First-principles data

With r²SCAN+U+rVV10, we obtain for RuVCl<sub>6</sub> in No. 157 a gap slope with pressure of -89.0 meV/GPa, a calculated gap slope with log volume of 1.33 eV, a calculated least direct gap slope with log volume of 1.46 eV, a log moment slope with log volume of 0.15 and a hydrostatic bulk modulus of 15.0 GPa.

Calculations on CrMnRu in No. 74 with DFT (r2SCAN) yield a mean spins with what they induce (Cr) of 0.81 μB and a mean spins with what they induce (Mn) of 1.36 μB.

Calculations on LaGaSe<sub>2</sub> in No. 6 with r²SCAN+rVV10 yield a calculated band gap of 0.75 eV.

Calculations on C20H16MnN6O10 in P-1 with r²SCAN+rVV10 yield an elastic constant (C24) of 12.3 GPa, an elastic constant (C25) of -0.9 GPa, an elastic constant (C26) of -11.0 GPa, an elastic constant (C34) of 4.1 GPa, an elastic constant (C35) of -8.2 GPa and an elastic constant (C36) of -0.8 GPa.

Calculations on AgNTe<sub>2</sub> in No. 65 with r²SCAN+rVV10 yield an interband ε2 (0.5 eV) of 56, an interband ε2 (0.75 eV) of 14, an interband ε2 (1 eV) of 6.4, an interband ε2 (1.25 eV) of 14, an interband ε2 (1.5 eV) of 11 and an interband ε2 (2 eV) of 3.1.

Calculations on MgTi<sub>2</sub>Se<sub>4</sub> in No. 12 with DFT (r2SCAN) yield a mean Bader charge (Mg) of 1.68 e, a mean Bader charge (Ti) of 1.59 e and a mean Bader charge (Se) of -1.22 e.

Calculations on WMoRuRh in No. 47 with DFT (r2SCAN) yield a field gradient Vzz (W) of 2.44 ×10²¹ V/m², a field gradient's asymmetry (W) of 0.85, a field gradient Vzz (Mo) of 2.26 ×10²¹ V/m², a field gradient's asymmetry (Mo) of 0.27, a quadrupole coupling size (Mo) of 1.20 MHz and a highest NQR line (Mo) of 0.355 MHz.

Calculations on Ac<sub>2</sub>VN<sub>3</sub> in No. 15 with DFT (r2SCAN) yield a formation energy of -1.35 eV per atom.

Calculations on RhGa<sub>4</sub>Al in No. 140 with DFT (r2SCAN) yield a unscreened plasma energy of free electrons of 4.16 eV, a least unscreened plasma energy over polarisations of 3.58 eV, a lowest plasmon of 15.00 eV, a sunlight absorbed by an opaque piece of 41 %, a daylight through a 10 nm film of 13 % and a width of hyperbolic range of 0.00 eV.

With DFT (r2SCAN), we obtain for Ba<sub>5</sub>Ga<sub>6</sub>O<sub>14</sub> in No. 36 a formation energy of -2.50 eV per atom.

Calculations on TaIrPd in Cmcm with DFT (r2SCAN) yield an absorption of a small sphere in water (400 to 700 nm) of 9.1 μm²/μm³ and an absorption of a small sphere in water (700 to 1350 nm) of 2.9 μm²/μm³.

With hybrid DFT (HSE06), we obtain for In2HfBr5Cl in I4mm a calculated least direct gap of 3.75 eV, a calculated band gap with spin-orbit coupling of 3.52 eV and a calculated least direct gap with spin-orbit coupling of 3.70 eV.

With DFT (r2SCAN), we obtain for Ca<sub>2</sub>Pd<sub>5</sub>Al<sub>2</sub>Sn in No. 127 a quadrupole coupling size (Al) of 4.39 MHz, a highest NQR line (Al) of 1.31 MHz, a field gradient Vzz (Sn) of 7.70 ×10²¹ V/m² and a field gradient's asymmetry (Sn) of 0.00.

Calculations on Ca<sub>5</sub>ZnGa<sub>4</sub> in No. 123 with DFT (r2SCAN) yield a reflectance (450 nm) of 54 %, a reflectance (550 nm) of 58 %, a reflectance (633 nm) of 69 % and a reflectance (650 nm) of 70 %.

Calculations on AmCm(PO4)2 in I-4m2 with DFT (r2SCAN) yield a sizes of spin moments (with spin-orbit coupling, Am) of 5.31 μB, a sizes of spin moments (with spin-orbit coupling, Cm) of 6.31 μB and a net spin moment (with spin-orbit coupling) of 1.00 μB per formula unit.

Calculations on Ca<sub>2</sub>Ni<sub>3</sub>RhSn<sub>4</sub> in No. 115 with DFT (r2SCAN) yield a formation energy of -0.46 eV per atom.

Calculations on Ba5Er8Zn4O21 in I4/m with DFT (r2SCAN) yield an elastic constant (C16) of 7.1 GPa.

Calculations on Y<sub>4</sub>GaTe<sub>2</sub>S in No. 10 with r²SCAN+rVV10 yield an elastic constant (C11) of 121 GPa, an elastic constant (C12) of 38.6 GPa, an elastic constant (C13) of 45.9 GPa, an elastic constant (C22) of 109 GPa, an elastic constant (C23) of 53.9 GPa and an elastic constant (C33) of 114 GPa.

With r²SCAN+rVV10, we obtain for Rb2YbCdAs2 in P-4m2 an electron mass (in the ab plane) of 0.56 m_e and an electron mass (along c) of 0.71 m_e.

Calculations on YMgCuAg in No. 216 with DFT (r2SCAN) yield a bulk modulus of 73 GPa.

Calculations on UCuPN in No. 129 with DFT (r2SCAN) yield a magnetisation of 0.21 T and a spin polarisation at Fermi level of 79 %.

With r²SCAN+rVV10, we obtain for C<sub>18</sub>H<sub>16</sub>MnN<sub>5</sub>O<sub>4</sub> in No. 2 a mean Bader basin volume (Mn) of 8.2 Å³, a mean Bader basin volume (C) of 9.4 Å³, a mean Bader basin volume (O) of 14.2 Å³, a mean Bader basin volume (N) of 13.7 Å³ and a mean Bader basin volume (H) of 6.1 Å³.

With hybrid DFT (HSE06), we obtain for Cs3PCl7 in P4/mbm a calculated least direct gap of 1.04 eV.

Calculations on Zr<sub>5</sub>NbZn<sub>4</sub> in No. 123 with DFT (r2SCAN) yield an electrons per atom (filled shells, Zr 4d) of 3.4, a band centre from the Fermi level (filled shells, Zr 4d) of -1.54 eV, an electrons per atom (filled shells, Nb 4d) of 4.4, a band centre from the Fermi level (filled shells, Nb 4d) of -1.30 eV, an electrons per atom (filled shells, Zn 3d) of 9.9 and a band centre from the Fermi level (filled shells, Zn 3d) of -7.19 eV.